[HSE06 on r²SCAN geometries] InP (F-43m) with Sc on 3.12% of the In sites (6.1×10²⁰ cm⁻³), periodic array of neutral dopants, at the undoped r2SCAN+rVV10 lattice, no spin-orbit coupling (remark: not checked against measurements): mean energy of the lowest Sc d level in the conduction band (above the valence band edge) = 2.56 eV, bottom of the lowest Sc d level in the conduction band (above the valence band edge) = 2.56 eV, top of the lowest Sc d level in the conduction band (above the valence band edge) = 2.56 eV, filling of the lowest Sc d level in the conduction band = 0.0 %, share on Sc of the lowest Sc d level in the conduction band = 46 %